Simulation summary

* Ag3SbTe4 (C2/m), neutral Ag-on-Te antisite (next to 4 Ag and 2 Sb), 24-atom cell: r2SCAN meta-GGA DOS near E_F (about ±0.4 eV) 0.390 states/eV per atom